r2SCAN meta-GGA predicts that a (111)-oriented A15 tungsten surface has a surface energy of 3.94 J/m2. In the lab, W (Im-3m) shows a mean surface energy of 2.9 J/m² (crystal-vapour). r2SCAN meta-GGA gives a (112)-oriented CuIrSc surface (space group Imma) a surface energy of 1.90 J/m2. r2SCAN meta-GGA gives a (10-13)-oriented B₂BaPd₈Y surface (space group P6/mmm) a surface energy of 1.36 J/m2. r2SCAN+rVV10 predicts that a (01-18)-oriented CoFe₃Ga surface (space group R-3m) has a surface energy of 2.50 J/m2. r2SCAN meta-GGA predicts that the (110) surface of Mg6Cu16Si7 (space group Fm-3m) has a surface energy of 1.23 J/m2. r2SCAN+rVV10 predicts that a (104)-oriented AuGa₃Sc₄ surface (space group P4/mmm) has a surface energy of 1.37 J/m2. r2SCAN meta-GGA gives a (20-1)-oriented Pt₇Rh₁₆Sc surface (space group Cm) a surface energy of 2.33 J/m2. r2SCAN meta-GGA predicts that the (10-12) surface of Fe3Al2Si (space group P-3m1) has a surface energy of 1.77 J/m2. r2SCAN+rVV10 gives a (10-1)-oriented ordered Sn₀.₉₃₇₅Ge₀.₀₆₂₅H₄ surface (space group P1) a surface energy of 0.09 J/m2. r2SCAN meta-GGA gives a (11-22)-oriented Hf₃Sb₃Ti₂ surface (space group P6₃/mcm) a surface energy of 1.24 J/m2. r2SCAN+rVV10 gives a (001)-oriented cesium tellurate surface (space group Pnma) a surface energy of 0.30 J/m2. r2SCAN+rVV10 predicts that a (311)-oriented pentafluorophenylsilver surface (space group Cmcm) (remark: may be polar) has a surface energy of 0.31 J/m2. r2SCAN meta-GGA predicts that a (010)-oriented magnesium molybdate surface (space group P-1) has a surface energy of 0.58 J/m2. r2SCAN meta-GGA predicts that a (10-11)-oriented IrTiZn surface (space group P6₃/mmc) has a surface energy of 1.75 J/m2. r2SCAN+rVV10 gives the (10-3) surface of Bi3TeSe6 (space group P21/m) a surface energy of 0.25 J/m2. r2SCAN meta-GGA gives a (10-1)-oriented Lu₂O₅Zr surface (space group C2/c) (same orientation, cut at a different position) (remark: may be polar) a surface energy of 1.95 J/m2. r2SCAN meta-GGA predicts that a (105)-oriented gadolinium cuprate surface (space group I4/mmm) (remark: may be polar) has a surface energy of 1.12 J/m2. r2SCAN meta-GGA predicts that a (010)-oriented P₂SSc₃ surface (space group Immm) has a surface energy of 0.78 J/m2. r2SCAN meta-GGA predicts that the (310) surface of Fe5Al3 (space group Im-3m) has a surface energy of 2.09 J/m2. r2SCAN meta-GGA predicts that a (010)-oriented Ba₈F₄₀LaRh₇ surface (space group P-1) has a surface energy of 0.44 J/m2. r2SCAN+rVV10 gives a (-111)-oriented Ga₃MoN₂₀O₅₆ surface (space group P1) (remark: perhaps lowered by a distortion) a surface energy of 0.50 J/m2. r2SCAN meta-GGA predicts that a (11-22)-oriented Cr₃SiTa₂ surface (space group P6₃/mmc) (ISPIN = 1) has a surface energy of 3.31 J/m2. r2SCAN meta-GGA gives a (101)-oriented lanthanum arsenate surface (space group I4₁/a) a surface energy of 1.00 J/m2. r2SCAN meta-GGA gives a (110)-oriented GeOsTi surface (space group Ima2) a surface energy of 2.05 J/m2.